DFT results

compound; space group; system; method; remark; result
ordered Hf0.5Zr0.5O2; Pc; complex of an O vacancy and Mg on the Hf site (V_O–Mg_Hf), polar orthorhombic phase, Hf and Zr in alternate (001) planes, charge +1, spin 1/2, on the O site with 2 Hf and 1 Zr at a mean 2.11 Å, about C1 symmetry, nucleus: O with 1 Hf at 2.09 Å and 2 Zr at 2.09 to 2.15 Å, 2.62 Å from the atom with the most spin; r2SCAN on HSE06 geometries; "this charge is never the stable one; in a test radical the isotropic part was over 25% off the all-electron value"; "isotropic hyperfine parameter a for ¹⁷O -7.38 MHz; ¹⁷O dipolar hyperfine coupling T (A∥ = a_iso + 2T) -6.77 MHz"
HfO2 (hafnia); Pca2_1; complex of C on the O site and C on the O site (C_O–C_O), charge +1, spin 1/2, on the O site with 4 Hf at a mean 2.18 Å and the O site with 4 Hf at a mean 2.18 Å, about C1 symmetry, nucleus: O with 4 Hf at 2.12 to 2.26 Å, 2.82 Å from the atom with the most spin; HSE06; the electron may be partly the host's own; "isotropic hyperfine parameter a for ¹⁷O -6.69 MHz; ¹⁷O dipolar hyperfine coupling T (A∥ = a_iso + 2T) -2.32 MHz; ¹⁷O nuclear quadrupole coupling e²Qq/h -1.57 MHz; electric field gradient asymmetry parameter 0.46; spin-up minus spin-down electron count in the atom's Voronoi cell 0.018 electrons; integrated s spin density inside the atomic PAW sphere 0.001 electrons"
MgO (magnesia); -; complex of a Mg vacancy and F on the O site (V_Mg–F_O), charge 0, spin 1/2, about C4v symmetry, nucleus: O with 5 Mg at 2.01 to 2.06 Å, 3.06 Å from the atom with the most spin, mean of 4 alike; r2SCAN on HSE06 geometries; "HSE06, which gave the structure, may spread the hole too far; in a test radical the isotropic part was over 25% off the all-electron value"; "isotropic hyperfine parameter a for ¹⁷O -4.62 MHz; ¹⁷O dipolar hyperfine coupling T (A∥ = a_iso + 2T) -6.96 MHz"
corundum (aluminum oxide); -; Tc on the Al site (Tc_Al), charge -1, spin 1/2, about C3 symmetry, nucleus: O with 4 Al at 1.83 to 2.01 Å, 4.4 Å from the atom with the most spin, mean of 3 alike; PBEsol on HSE06 geometries; -; "isotropic hyperfine parameter a for ¹⁷O -1.72 MHz; ¹⁷O dipolar hyperfine coupling T (A∥ = a_iso + 2T) -0.32 MHz; ¹⁷O nuclear quadrupole coupling e²Qq/h 2.02 MHz; spin-up minus spin-down electron count in the atom's Voronoi cell 0.001 electrons"
α-quartz silicon dioxide; -; Os on the Si site (Os_Si), charge -1, spin 3/2, about C2 symmetry, nucleus: O with 1 Si at 1.60 Å and 1 Os at 1.94 Å, 1.94 Å from the atom with the most spin, mean of 2 alike; PBEsol on HSE06 geometries; -; "isotropic hyperfine parameter a for ¹⁷O 1.63 MHz; ¹⁷O dipolar hyperfine coupling T (A∥ = a_iso + 2T) 4.75 MHz; spin-up minus spin-down electron count in the atom's Voronoi cell 0.194 electrons"
m-zirconium dioxide; -; complex of Sc on the Zr site and Al on the Zr site (Sc_Zr–Al_Zr), charge -1, spin 1/2, about C1 symmetry, nucleus: O with 1 Al at 2.05 Å, 1 Zr at 2.31 Å and 1 Sc at 2.37 Å, with the most spin; PBEsol on HSE06 geometries; this charge is never the stable one; "isotropic hyperfine parameter a for ¹⁷O -26.1 MHz; ¹⁷O dipolar hyperfine coupling T (A∥ = a_iso + 2T) -98.6 MHz; ¹⁷O nuclear quadrupole coupling e²Qq/h -10.5 MHz; spin-up minus spin-down electron count in the atom's Voronoi cell 0.688 electrons"
HfSiO4; I41/amd; B on Si's site next to interstitial H, charge +1, spin 1/2, about C1 symmetry, nucleus: O with 1 B at 1.42 Å and 2 Hf at 2.15 to 2.22 Å, 2.49 Å from the atom with the most spin; r2SCAN on HSE06 geometries; in a test radical the isotropic part was over 25% off the all-electron value; "isotropic hyperfine parameter a for ¹⁷O -7.25 MHz; ¹⁷O dipolar hyperfine coupling T (A∥ = a_iso + 2T) -10.4 MHz"
sinoite (disilicon dinitride oxide); -; Sc on the Si site (Sc_Si), charge +1, spin 1, about C1 symmetry, nucleus: O with 2 Si at 1.61 to 1.64 Å, 2.64 Å from the atom with the most spin; HSE06; -; "isotropic hyperfine parameter a for ¹⁷O -6.11 MHz; ¹⁷O dipolar hyperfine coupling T (A∥ = a_iso + 2T) -2.39 MHz; ¹⁷O nuclear quadrupole coupling e²Qq/h -5.22 MHz; electric field gradient asymmetry parameter 0.21; spin-up minus spin-down electron count in the atom's Voronoi cell 0.025 electrons; integrated s spin density inside the atomic PAW sphere 0.002 electrons"
cubic yttria; -; complex of Ge on the Y site and Ca on the Y site (Ge_Y–Ca_Y), charge +2, spin 1, on the Y site with 6 O at a mean 2.28 Å and the Y site with 6 O at a mean 2.28 Å, about C1 symmetry, nucleus: O with 4 Y at 2.20 to 2.36 Å, 2.76 Å from the atom with the most spin; HSE06; -; "isotropic hyperfine parameter a for ¹⁷O -6.69 MHz; ¹⁷O dipolar hyperfine coupling T (A∥ = a_iso + 2T) -5.64 MHz; ¹⁷O nuclear quadrupole coupling e²Qq/h 0.95 MHz; electric field gradient asymmetry parameter 0.74; spin-up minus spin-down electron count in the atom's Voronoi cell 0.064 electrons; integrated s spin density inside the atomic PAW sphere 0.002 electrons"
anatase titania; -; complex of Mg on the Ti site and F on the O site (Mg_Ti–F_O), charge 0, spin 1/2, about C2v symmetry, nucleus: O with 2 Ti at 2.07 Å and 1 Mg at 2.17 Å, with the most spin; DD-PBE0 on HSE06 geometries; this charge is never the stable one; "isotropic hyperfine parameter a for ¹⁷O -41.7 MHz; ¹⁷O dipolar hyperfine coupling T (A∥ = a_iso + 2T) -127 MHz; ¹⁷O nuclear quadrupole coupling e²Qq/h -14.3 MHz; spin-up minus spin-down electron count in the atom's Voronoi cell 0.861 electrons"
rutile GeO2; P42/mnm; Ru on Ge's site, charge 0, spin 1, about D2h symmetry, nucleus: O with 3 Ge at 1.88 to 1.91 Å, 3.93 Å from the atom with the most spin, mean of 8 alike; DD-PBE0 on HSE06 geometries; -; "isotropic hyperfine parameter a for ¹⁷O -0.89 MHz; ¹⁷O dipolar hyperfine coupling T (A∥ = a_iso + 2T) -0.39 MHz; ¹⁷O nuclear quadrupole coupling e²Qq/h 7.99 MHz; spin-up minus spin-down electron count in the atom's Voronoi cell 0.003 electrons"
hexagonal lanthana; -; complex of an O vacancy and Al on the La site (V_O–Al_La), charge +1, spin 1/2, on the O site with 6 La at a mean 2.73 Å, about Cs symmetry, nucleus: O with 1 Al at 1.80 Å and 3 La at 2.52 to 2.68 Å, 5.4 Å from the atom with the most spin, mean of 2 alike; DD-PBE0 on HSE06 geometries; -; "isotropic hyperfine parameter a for ¹⁷O -7.41 MHz; ¹⁷O dipolar hyperfine coupling T (A∥ = a_iso + 2T) -1.43 MHz; ¹⁷O nuclear quadrupole coupling e²Qq/h -1.54 MHz; spin-up minus spin-down electron count in the atom's Voronoi cell 0.042 electrons"
wurtzite ZnO; P63mc; N on O's site next to S on O's site, charge 0, spin 1/2, about Cs symmetry, nucleus: O with 4 Zn at 1.97 to 1.99 Å, 3.13 Å from the atom with the most spin, mean of 2 alike; PBEsol on HSE06 geometries; -; "isotropic hyperfine parameter a for ¹⁷O -7.71 MHz; ¹⁷O dipolar hyperfine coupling T (A∥ = a_iso + 2T) -5.52 MHz; ¹⁷O nuclear quadrupole coupling e²Qq/h -0.23 MHz; spin-up minus spin-down electron count in the atom's Voronoi cell 0.033 electrons"
monoclinic gallium(III) oxide; -; complex of Ge on the Ga site and C on the O site (Ge_Ga–C_O), charge 0, spin 1/2, on the Ga site with 4 O at a mean 1.84 Å and the O site with 3 Ga at a mean 1.87 Å, about C1 symmetry, nucleus: O with 3 Ga at 1.85 to 1.94 Å, 2.75 Å from the atom with the most spin; DD-PBE0 on HSE06 geometries; -; "isotropic hyperfine parameter a for ¹⁷O -28.8 MHz; ¹⁷O dipolar hyperfine coupling T (A∥ = a_iso + 2T) -7.49 MHz; ¹⁷O nuclear quadrupole coupling e²Qq/h 6.41 MHz; spin-up minus spin-down electron count in the atom's Voronoi cell 0.050 electrons"